- intermetallic Ti8Ta2Rh [C2/m, No. 12]: r2SCAN meta-GGA Ta-site Vzz -4.34 ×10²¹ V/m², EFG asymmetry (Ta) 0.48, absolute value of eQV_zz/h at the tantalum nucleus 333 MHz, highest zero-field quadrupole resonance frequency of the Ta nuclei 69.6 MHz, Rh-site Vzz -3.25 ×10²¹ V/m², EFG asymmetry (Rh) 0.99